compound	space group	theory	result
Ba2Mn2Bi2O	P63/mmc	HSE06	calculated least direct gap 1.49 eV; calculated band gap with spin-orbit coupling 1.00 eV
MgCo(OH)2Cl2	P3m1	r²SCAN+U+rVV10	other spins edge below the valence band top 0.27 eV; other spins edge above the conduction band bottom 0.79 eV